Task: estimate the PET-MAD-S 1.6 (machine-learned potential) result for Ag₂ZnGeTe₄ [I4̄2m, No. 121].
Answer: arithmetic mean of the Voigt and Reuss shear moduli 16.51 GPa, isotropic Young's modulus in the Voigt–Reuss–Hill (VRH) scheme 44.11 GPa, elastic stiffness c11 55.79 GPa, elastic stiffness c12 37.52 GPa, elastic stiffness c13 38.32 GPa and elastic stiffness c33 65.94 GPa

Q: What does SOGGA11 give for IrAsTe [P2₁3, No. 198]?
A: The calculated E_g (direct) is 1.205 eV.

Task: estimate the rev-vdW-DF2 result for galena (PbS) [Fm-3m] (+4.5% shear strain between [110] and [001]).
Answer: strain energy per atom 3.470 meV per atom and tangential stress 0.907 GPa

Q: What does N12 give for diamond (C) ([001]–[110] shear strain: +2.25%) (remark: without LO-TO splitting)?
A: The highest optical phonon frequency at Γ is 1321 cm^-1.
Experiment gives unstrained C (diamond, Fd-3m) a highest zone-centre phonon of 1332 cm⁻¹ (single crystal, Raman).

Task: estimate the r²SCAN result for Mg₂Cd₃S₂Te₃ [Imm2, No. 44] (remark: without LO-TO splitting).
Answer: highest optical phonon frequency at Γ 339 cm^-1

Q: What does rVV10 give for SnGe₇As₈Se₈ [P2, No. 3]?
A: The bulk modulus is 28 GPa.

Q: What does r2SCAN+rVV10 give for CaGeCl₄ [C2/m, No. 12]?
A: The a is 13.46 Å, the b lattice parameter is 3.975 Å, the lattice parameter c is 6.904 Å, the calculated density is 2.662 g/cm³, the average nearest-neighbor distance is 2.686 Å and the lattice angle β of the conventional cell is 120.7 degrees.

Task: estimate the r²SCAN result for Hf₂CN [Pnnm, No. 58].
Answer: atomic volume 12.1 Å³/atom

Task: estimate the rVV10 result for Li₂ReBr₄Cl₂ [P1̄, No. 2] (remark: not the ground state).
Answer: bulk modulus 19 GPa

Task: estimate the mBEEF result for NiCoS2 [P-4m2].
Answer: magnetization M 0.06 μB/atom

Task: estimate the PET-OMat-S (machine-learned potential) result for W3VC4 [Pmm2].
Answer: frequency of the lowest Γ-point optical mode (negative values denote imaginary frequencies) 165.4 cm^-1

Q: What does r²SCAN give for CuAg₂C₃N₃SeS₂ [Cm, No. 8]?
A: The ΔE_f is 0.20 eV atom⁻¹.

Q: What does PBEsol give for NiCu₂Pt [P4/mmm, No. 123]?
A: The electronic DOS in a window of about ±0.2 eV centered on the Fermi energy is 1.312 states/eV per atom, the mean Fermi velocity ⟨v_F⟩ is 2.637 10⁵ m/s, the arithmetic mean of the Voigt and Reuss shear moduli is 70.08 GPa, the isotropic Young's modulus in the Voigt–Reuss–Hill (VRH) scheme is 189.5 GPa, the elastic stiffness c11 is 269.9 GPa and the elastic stiffness c12 is 188.8 GPa.

Q: What does MS0 give for In₂Ga₃P₃Te₃ [Pmm2, No. 25]?
A: The electronic DOS in a window of about ±0.4 eV centered on the Fermi energy is 0.049 states/eV per atom.

Q: What does EAM (force field) give for Cu₅Ag [P6̄m2, No. 187]?
A: The frequency of the lowest Γ-point optical mode (negative values denote imaginary frequencies) is 32.87 cm^-1.

Q: What does rVV10 give for Mg₂CdS₃ [Cc, No. 9]?
A: The calculated band gap is 2.34 eV.

Q: What does PET-OMAD-S (machine-learned potential) give for Ta3In [P4/mmm]?
A: The bulk modulus is 160 GPa.

Task: estimate the r2SCAN+D4 result for Al5P2As3 [I-4m2] (at 6 GPa) (remark: without LO-TO splitting).
Answer: highest optical phonon frequency at Γ 485 cm^-1

Task: estimate the optB86b-vdW result for LuHfZr₂ [Cmmm, No. 65] (lattice fixed to that of ScHfZr₂).
Answer: electronic DOS in a window of about ±0.2 eV centered on the Fermi energy 1.357 states/eV per atom and mean Fermi velocity ⟨v_F⟩ 4.069 10⁵ m/s

Task: estimate the PET-OMat-S (machine-learned potential) result for ZrNiGeSi [Pmn21] (remark: without LO-TO splitting).
Answer: highest optical phonon frequency at Γ 344 cm^-1

Task: estimate the PBEsol result for TaAu [Cmme, No. 67] (pressurized to 20 GPa).
Answer: electronic DOS in a window of about ±0.2 eV centered on the Fermi energy 0.647 states/eV per atom and mean Fermi velocity ⟨v_F⟩ 5.160 10⁵ m/s

Q: What does LDA give for Hf₂RuAu [Fm3̄m, No. 225] (remark: without LO-TO splitting)?
A: The highest optical phonon frequency at Γ is 139 cm^-1.

Q: What does r²SCAN give for Ti₆O [P3̄1m, No. 162]?
A: The frequency of the lowest Γ-point optical mode (negative values denote imaginary frequencies) is 154.8 cm^-1.

Q: What does r²SCAN give for CaAl₂C₂ [P3̄m1, No. 164] (-1.2% isotropic strain within the (0001) plane)?
A: The a is 3.419 Å, the lattice parameter c is 6.284 Å, the calculated density is 3.082 g/cm³, the average nearest-neighbor distance is 2.161 Å, the minimum distance from Ca to its nearest neighbors is 2.684 Å and the d_max from Ca to its first coordination shell is 3.027 Å.